When xifengite (Fe5Si3) is calculated with PBEsol+DMFT at 600 K with a fixed double counting, the DMFT magnetic-ion character of the band-edge states (lesser of the two edge values, 0 if there is no gap or a broad band defines it) is 0.00 % and the average long-lived magnetic moment of the Fe atoms from DMFT is 0.98 Bohr magnetons.

We ran DFT-r2SCAN on Al2Si2O7 (C2/c) and found that its high-frequency dielectric constant ε∞ (r2SCAN) is 2.71.

When Cd2MnTe3 (P3m1) is calculated with r2SCAN+rVV10, the calculated VBM–CBM gap is 1.54 eV.

When Sc2Pd (Fd-3m) is calculated with DFT-r2SCAN, the net magnetization is 0.00 μB/atom.

We ran DFT-r2SCAN on LaFe2H6(11-22) surface (P6/mmm) and found that its surface formation energy is 0.89 J m-2.

When NaNbS2 (P6_3/mmc) is calculated with DFT-HSE06, the calculated VBM–CBM gap is 1.12 eV.

When double perovskite Ba2MgTeO6 is calculated with DFT-r2SCAN, the K0 is 126 GPa.

When Y2SiSe (I4_1/amd) is calculated with r2SCAN+rVV10, the O2 uptake by weight in the first reaction step is 2.8 %.

We ran r2SCAN+rVV10 on Ruddlesden-Popper Ba3Zr2S7 (I4/mmm) and found that its formation energy from the elements is -2.21 eV/atom.

We ran DFT-r2SCAN on cubic caesium perchlorate(1 1 0) surface and found that its surface formation energy is 0.11 J m-2.

When Ca3Mo2O7 (Cc) (double counting: fixed, bands: r2scan, kelvin: 600) is calculated with r2SCAN+DMFT at 600 K with a fixed double counting, the DMFT magnetic-ion character of the band-edge states (lesser of the two edge values, 0 if there is no gap or a broad band defines it) is 0.00 %.

We ran DFT-r2SCAN on Mg2MnFe3 (R-3m) and found that its formation energy from the elements is 0.17 eV/atom.

Experimentally, GaP (F-43m) has a bulk modulus of 88 GPa (293 K). When zinc-blende GaP (F-43m) is calculated with a learned potential, Reuss's bound at 300 K, on a structure that the potential relaxed and DFT didn't, the KR (300 K, MLIP) is 89.1 GPa.

When FeB-type titanium monosilicide(2 1 1) surface is calculated with DFT-r2SCAN, the work function is 4.07 eV.

We ran DFT-r2SCAN on Mg4Pt2Ag (R-3m) and found that its net magnetization is 0.00 μB/atom.

We ran DFT-r2SCAN on HfMoSi (Pnma) and found that its net magnetization is 0.00 μB/atom.